DFT results

* ZnCd2PbSe4 (space group Cm, no. 8): r2SCAN m_e* 0.23 mₑ
* C4F6 (space group R-3m, no. 166), at 6 GPa: r2SCAN+D3(BJ) (remark: doubtful) m_e* 3.08 mₑ
* C14H12O8S4 (space group P-1, no. 2), at 3 GPa: rVV10 (remark: doubtful) m_e* 4.03 mₑ
* As2S2Te (space group R3m, no. 160): optPBE-vdW m_e* 0.18 mₑ
* pyrophyllite dehydroxylate (Al2Si4O11): HSE06+D3 m_e* 0.51 mₑ
* TaLaMg2O6 (space group R-3, no. 148), +3% uniaxial strain along [11-20], other dimensions held: r2SCAN m_e* 1.06 mₑ
* CoZrO3 (space group R-3): rMS-RPBEl m_e* 2.84 mₑ
* IrLu3O6 (space group R-3, no. 148): PBEsol (remark: doubtful) m_e* 2.61 mₑ
* anti-Ruddlesden–Popper Ca4As2O (space group I4/mmm), +1.5% biaxial strain in the (100) plane: vdW-DF-cx m_e* 0.27 mₑ
* COTe (space group R3m): r2SCAN m_e* 1.25 mₑ
* TlGaTe2 (space group Ama2): PBEsol (remark: doubtful: the gap is so narrow that the bands may be inverted) m_e* 0.24 mₑ
* C5H8NO3PSe (space group P2_1/c, no. 14): rVV10 (remark: doubtful) m_e* 7.41 mₑ
* AlN (space group F-43m), at 6 GPa: SCAN+rVV10 m_e* 0.37 mₑ
* Ca3V2O8 (space group C2/m), -2.25% uniaxial strain along [010], other dimensions held: HLE16 (remark: doubtful) m_e* 3.19 mₑ
* AsNO (space group I2_12_12_1, no. 24), on the lattice of PNO: r2SCAN-L m_e* 0.41 mₑ
* CdZn6Se7 (space group R3m), +1.5% biaxial strain in the (0001) plane, other dimensions held: r2SCAN+D3(BJ) m_e* 0.12 mₑ
* MgWN2 (space group P63/mmc), +2% biaxial strain in the (0001) plane, other dimensions held: LDA m_e* 0.44 mₑ
* PuNaCO5 (space group P6_3/mmc, no. 194): PBEsol+SOC m_e* 4.99 mₑ
* CrAgNaO4 (space group I-4, no. 82): HSE06 m_e* 1.40 mₑ
* Y2C3N6 (space group C2/m, no. 12), +1.2% biaxial strain in the (001) plane: SCAN m_e* 0.80 mₑ
* thiourea (CH4N2S) phase VI: r2SCAN+D3(BJ)-ATM m_e* 1.93 mₑ
* RbCl3 (space group R-3m, no. 166): TASK m_e* 2.79 mₑ
* Sc6TeO12 (space group R-3, no. 148): PBEsol m_e* 1.65 mₑ
* Zn2Cd3MgSe6 (space group Cm, no. 8), -1% biaxial strain in the (001) plane: r2SCAN m_e* 0.13 mₑ
* SnSi5 (space group R32, no. 155): GLLB-SC m_e* 0.28 mₑ
* C5H4N2O2 (space group P21/m), at 2 GPa: rVV10 (remark: doubtful) m_e* 2.84 mₑ
* Pb2CaTe3 (space group Immm, no. 71), +1% uniaxial strain along [010], other dimensions held: BLYP m_e* 0.17 mₑ
* C4H4I2ZnN2 (space group Imma, no. 74), at 3 GPa: optB88-vdW m_e* 1.08 mₑ
* CH7N7O4 (space group Pc, no. 7), at 2 GPa: LDA m_e* 4.17 mₑ
* C10H10Br2N2 (space group P-1, no. 2), at 2 GPa: HISS m_e* 1.60 mₑ
* CdMgS2 (space group P3m1, no. 156): rMS-RPBEl m_e* 0.22 mₑ
* Zn4P6N12S (space group I-43m, no. 217): HSE06 m_e* 1.25 mₑ